Computed values

| Formula | System | Theory | Remark | NQCC C_Q for ¹⁷O [MHz] |
|---|---|---|---|---|
| amorphous InGaZnO4 (cooled at 270 K/ps) | O atom (bonded to 2 In and 2 Ga; 3.01 Å from the defect) at an O vacancy (charge 0; the missing O was bonded to 1 In, 1 Ga and 2 Zn; nearest metals Zn at 1.7 Å, Zn at 1.7 Å, Ga at 1.7 Å, In at 2.4 Å and In at 3.4 Å) | LAK on r2SCAN geometries | such values missed their lab check; a learned potential made the glass; includes a lasting rearrangement of the glass | 2.03 |